Simulation summary

At the GGA-PBEsol level, Cs2AgBr in P4/mmm (on the lattice of Cs2AgI) shows a calculated band gap of 0.74 eV.
According to vdW-DF3-opt2, B₄PAsSb₂ in Amm2 (-0.75% biaxial strain in the (010) plane) has an energy relative to the unstrained cell of 1.693 meV/atom and a mean in-plane stress, positive in tension of -2.337 GPa.